First-principles data

SrPdTe(11-20) (#187), 9.2 Å thick film; DFT-r2SCAN; surface energy σ 0.7 J m-2
Rh<sub>4</sub>Ni(001) (#71), 6.6 Å thick film; MS0 (remark: doubtful: it includes the strain energy of another functional's geometry); surface energy σ 2.5 J m-2
NiAl2 (C2/m), (100) surface, 19.3 Å film; MACE-MPA-0 (machine-learned potential); surface energy σ 1.1 J m-2
Pt<sub>4</sub>Ag(100) (#12), 12.2 Å thick film; TM (remark: doubtful: it includes the strain energy of another functional's geometry); surface energy σ 2.3 J m-2
Ga<sub>5</sub>P<sub>2</sub>Sb<sub>3</sub>(100) (#44), 6.2 Å thick film; r²SCAN+SOC (remark: doubtful: it includes the strain energy of another functional's geometry); surface energy σ 0.7 J m-2
CaCu<sub>2</sub>Zn<sub>2</sub>(100) (#139), 8.2 Å thick film; SevenNet-0 (machine-learned potential); surface energy σ 0.8 J m-2
U<sub>2</sub>Pd<sub>2</sub>Sn(100) (#127), 3.7 Å thick film; PET-OMat-S (machine-learned potential); surface energy σ 1.2 J m-2
Ti<sub>2</sub>Rh<sub>6</sub>B(111) (#225), 4.5 Å thick film; r²SCAN+rVV10; surface energy σ 2.7 J m-2
BaMn2Ge2 (I4/mmm), (101) surface, 7.7 Å film; DFT-HSE06 (remark: doubtful: it includes the strain energy of another functional's geometry); surface energy σ 1.2 J m-2
Sc<sub>3</sub>Hf<sub>2</sub>N<sub>4</sub>(001) (#12), 6.7 Å thick film; r²SCAN+SOC (remark: doubtful: it includes the strain energy of another functional's geometry); surface energy σ 2.2 J m-2
Pt<sub>5</sub>Sn(100) (#12), 8.3 Å thick film; HISS (remark: doubtful: it includes the strain energy of another functional's geometry); surface energy σ 1.9 J m-2
CaPbO3 (Pnma), (100) surface, 11.8 Å film; HISS (remark: doubtful: it includes the strain energy of another functional's geometry); surface energy σ 1.1 J m-2